Calculations on a film with its surfaces parallel to the (010) planes of CaPb₂Te₃ (approximately 10 Å thick) with HISS yield a computed band gap of 1.61 eV.
With HISS+SOC, we obtain for a (100)-oriented tetragonal TaNbSn surface (No. 107) (slab thickness = 8.8 Å) a density of states within about 0.2 eV of the Fermi level of 0.501 states/eV per atom.
With HSE, we obtain for a (100)-oriented tetragonal YFeGe surface (No. 139) (slab thickness = 4.0 Å) (remark: doubtful: it includes the strain energy of another functional's geometry) a surface energy of 1.37 J/m².
With GGA-PBEsol, we obtain for a film with its surfaces parallel to the (110) planes of ordered MgZr₀.₅Ti₀.₅ (roughly 8 Å in thickness, outermost Mg sites occupied by Li) (remark: doubtful: the cells may be in different spin or electronic states, so their differences needn't come from the stated change) a work function of 3.28 eV.
Calculations on a (100)-oriented tetragonal AgCd₂AlS₄ surface (No. 121) (slab thickness = 8.6 Å) with LDA yield an electron affinity of 5.05 eV.
Calculations on a (112̄0)-oriented trigonal RaCoO₆At surface (No. 149) (slab thickness = 5.2 Å) with LDA yield an ionization energy of 5.43 eV.
With TM, we obtain for ZrTiAg (P4/nmm) a density of states within about 0.2 eV of the Fermi level of 0.826 states/eV per atom.
Calculations on a (001)-oriented monoclinic La₃Ga₂Ge₄ surface (No. 12) (slab thickness = 8.5 Å) with GGA-PBEsol yield a density of states within about 0.2 eV of the Fermi level of 0.485 states/eV per atom.
With GGA-PBEsol, we obtain for monoclinic V₈Mo₄Cr (No. 12) a volume of 13.5 Å³ per atom.
Calculations on tetragonal TiPd₂ (No. 139) with r²SCAN yield a density of states within about 0.4 eV of the Fermi level of 0.597 states/eV per atom.
With GAM, we obtain for a (100)-oriented tetragonal SrPdAuSi₂ surface (No. 119) (slab thickness = 8.7 Å) (remark: doubtful: it includes the strain energy of another functional's geometry) a surface energy of 0.80 J/m².
With HSE, we obtain for monoclinic AuSnAs (No. 5) a computed smallest direct gap of 0.916 eV.
With LDA, we obtain for a (112̄0)-oriented rhombohedral Y₄CuZn₂Ga surface (No. 166) (slab thickness = 9.9 Å) a work function of 3.68 eV.
With GGA-PBEsol, we obtain for monoclinic Mg₂La₈In (No. 12) a volume of 32.1 Å³ per atom.
Calculations on Sb substituting for Si in ZrSiS (P4/nmm) (1 in 8) with WC (remark: doubtful: it includes the strain energy of another functional's geometry) yield a substitution energy of 1.37 eV.
Calculations on a sheet of Sb6S4Se2Te3 (Cm) (2 layers) with r2SCAN+D3(BJ) (remark: doubtful) yield an ionization energy of 4.81 eV.